Computed values

Compound & Space group & Functional & Remark & net magnetization [μB/atom] \\
\hline
Ga8ZnAs9 & I-4m2 & r2SCAN & - & 0.0 \\
MnDySi & Pnma & r2SCAN & 4f moments left out & 0.0 \\
Sn2Ir2La & P4/nmm & r2SCAN & - & 0.0 \\
NbBaS3 & P63/mmc & r2SCAN & - & 0.0 \\
CdMgSiSe4 & I-4 & r2SCAN+rVV10 & - & 0.0 \\
Y2LaO3Br3 & C2/m & r2SCAN & - & 0.0 \\
ReRh2Ir & P4mm & r2SCAN & - & 0.0 \\
Zn & P-3m1 & PBEsol & - & 0.0 \\
CsTl3Cl4 & Im-3m & r2SCAN+rVV10 & - & 0.0 \\
Zn2Cu3S4 & Pm & r2SCAN & - & 0.0 \\
Pd2SmP2 & I4/mmm & r2SCAN & 4f moments left out & 0.0 \\
Be2ThSe4 & C222 & rev-vdW-DF2 & - & 0.0 \\
IrCoP & P4/nmm & r2SCAN & - & 0.0 \\
pseudo-Ruddlesden–Popper Nb2SrLi2O7 & Cmc21 & r2SCAN & - & 0.0 \\
UTl3KO5 & Cm & r2SCAN & - & 0.0 \\
BeIr2B2 & I4/mmm & PBE & - & 0.0 \\